Simulation summary

We ran r²SCAN+rVV10 on an α-In2Se3-type monolayer of Ga2S2Se (S-Ga-Se-Ga-S from the bottom) (coherent polarization switching at fixed lattice, from fourfold-coordinated metal at the bottom and sixfold at the top, s = path length over all atoms) (remark: not checked against measurements) and found that its energy along the path relative to s = 0, at s = 2.11 Å is 68.3 meV per 5-atom cell.